Simulation summary

At the DFT-PBE level, KCoO₂ in P4/nmm shows a density of 3.68 g/cm³, an energy above competing phases of 74 meV/atom and a cohesive energy of 4.21 eV/atom. Measurements on it find a density of 3.65 g/cm³ (tetragonal, powder, directly measured, not X-ray density). At the r2SCAN+rVV10 level, Ni2TaGa in Fm-3m shows a density of 11.88 g/cm³, a cohesive energy of 5.68 eV/atom and a states at Fermi level of 0.47 per eV per atom. According to r2SCAN+rVV10, KNaTe in Pnma has a density of 3.16 g/cm³, an energy above competing phases of -53 meV/atom and a cohesive energy of 2.73 eV/atom. At the DFT-r2SCAN level, cesium tetrafluoroarsenate(III) (CsAsF₄) in P-42₁m shows a density of 3.66 g/cm³. At the r2SCAN+rVV10 level, Pd2HgSb2 in Pmmn (no spin) shows a density of 10.17 g/cm³, a cohesive energy of 3.36 eV/atom and a states at Fermi level of 0.383 per eV per atom. According to DFT-r2SCAN, Si₂O₃F₂ in Fdd2 has a density of 2.25 g/cm³, an energy above competing phases of 11 meV/atom and a cohesive energy of 5.95 eV/atom. At the DFT-r2SCAN level, CaZrTeO₆ in P312 shows a density of 4.78 g/cm³, an energy above competing phases of 43 meV/atom and a cohesive energy of 5.52 eV/atom. At the DFT-r2SCAN level, Li3Ti4O9 in Pm (no spin) shows a density of 3.56 g/cm³, a cohesive energy of 6.04 eV/atom and a states at Fermi level of 0.264 per eV per atom. According to DFT-r2SCAN, TiVO₄ in Cmmm has a density of 4.47 g/cm³, an energy above competing phases of 45 meV/atom and a cohesive energy of 6.39 eV/atom. According to DFT-PBE, Mn₂NbSbO₈ in Imm2 has a density of 5.48 g/cm³, an energy above competing phases of 56 meV/atom and a cohesive energy of 5.38 eV/atom. According to r2SCAN+rVV10, cupric nitrate (Cu(NO₃)₂) in C2/c has a density of 2.50 g/cm³, an energy above competing phases of 41 meV/atom and a cohesive energy of 3.80 eV/atom. At the DFT-r2SCAN level, K₂CrS₂ in Immm shows a density of 2.57 g/cm³, an energy above competing phases of 3 meV/atom and a cohesive energy of 3.39 eV/atom. According to r2SCAN+rVV10, Pd3BrCl5 in Cm has a density of 4.50 g/cm³, an energy above competing phases of 41 meV/atom and a cohesive energy of 2.99 eV/atom. According to r2SCAN+U+rVV10, Sr3Fe2O5Br2 in I4/mmm has a density of 5.14 g/cm³ and an energy above competing phases of -19 meV/atom. At the DFT-r2SCAN level, Ni₆Ge₂As in P-62m shows a density of 8.83 g/cm³, an energy above competing phases of 11 meV/atom, a cohesive energy of 4.53 eV/atom and a states at Fermi level of 0.22 per eV per atom. At the r2SCAN+rVV10 level, BeGa2Se4 in I-4 shows a density of 5.00 g/cm³, an energy above competing phases of -10 meV/atom and a cohesive energy of 3.74 eV/atom. According to DFT-r2SCAN, Gd₂Zn₁₇ in R-3m has a density of 8.01 g/cm³, a cohesive energy of 2.02 eV/atom and a states at Fermi level of 0.21 per eV per atom. According to DFT-r2SCAN, tetragonal ruthenium sesquisilicide has a density of 6.92 g/cm³, an energy above competing phases of 27 meV/atom and a cohesive energy of 5.92 eV/atom. As measured, it has a density of 6.96 g/cm³ (tetragonal, 300 K). According to DFT-r2SCAN, EuIrSb in Pnma has a density of 11.50 g/cm³, an energy above competing phases of 3 meV/atom, a cohesive energy of 4.76 eV/atom and a states at Fermi level of 0.84 per eV per atom. At the DFT-PBE level, KFeVO₄ in I-4 shows a density of 2.70 g/cm³, an energy above competing phases of 30 meV/atom, a cohesive energy of 5.36 eV/atom and a states at Fermi level of 0.56 per eV per atom. At the DFT-r2SCAN level, strontium nickel tungstate (Sr₂NiWO₆) in I4/m shows a density of 6.99 g/cm³. Experimentally, Sr2NiWO6 (tetragonal double perovskite, I4/m) has a density of 6.97 g/cm³ (powder, nanostructure, 292 K, X-ray density, nanocrystalline, 49 nm crystallites, XRD Rietveld refinement). According to DFT-r2SCAN, CdVF₄ in I4₁md has a density of 4.81 g/cm³, an energy above competing phases of 80 meV/atom and a cohesive energy of 4.28 eV/atom. According to DFT-r2SCAN, CsAgF₅ in P2₁ has a density of 4.36 g/cm³ and a cohesive energy of 2.81 eV/atom. According to DFT-PBE, LiSi₂B in I-42d has a density of 2.31 g/cm³, an energy above competing phases of 93 meV/atom, a cohesive energy of 4.30 eV/atom and a states at Fermi level of 0.08 per eV per atom. According to r2SCAN+U+rVV10, V₄O₃F₂ in P-3m1 has a density of 5.02 g/cm³ and an energy above competing phases of 44 meV/atom. According to DFT-r2SCAN, AgRe₂O₆ in P4/mmm has a density of 8.67 g/cm³, an energy above competing phases of 113 meV/atom, a cohesive energy of 5.34 eV/atom and a states at Fermi level of 0.22 per eV per atom. According to r2SCAN+rVV10, BaIr₂Sb₂ in I4/mmm has a density of 10.36 g/cm³, an energy above competing phases of 81 meV/atom, a cohesive energy of 5.15 eV/atom and a states at Fermi level of 0.54 per eV per atom. According to DFT-PBE, ScMn₂Pt₄Ga in Cmmm has a density of 13.46 g/cm³, an energy above competing phases of 35 meV/atom, a cohesive energy of 5.28 eV/atom and a states at Fermi level of 0.28 per eV per atom. At the r2SCAN+U level, Sr₄Fe₂O₇ in C2/m shows a density of 5.12 g/cm³. According to DFT-PBE, WB12 in Fm-3m has a density of 5.29 g/cm³, an energy above competing phases of 288 meV/atom, a cohesive energy of 6.20 eV/atom and a states at Fermi level of 0.23 per eV per atom. According to r2SCAN+rVV10, gamma-indium monoselenide has a density of 5.47 g/cm³, an energy above competing phases of -42 meV/atom and a cohesive energy of 3.33 eV/atom. Measurements on it find a density of 5.53 g/cm³ (rhombohedral). According to r2SCAN+rVV10, nickel(III) oxyhydroxide (NiO(OH)) in Cm has a density of 4.74 g/cm³, an energy above competing phases of 38 meV/atom, a cohesive energy of 4.32 eV/atom and a states at Fermi level of 0.07 per eV per atom. In experiments on NiO(OH) (β), the density is 4.68 g/cm³.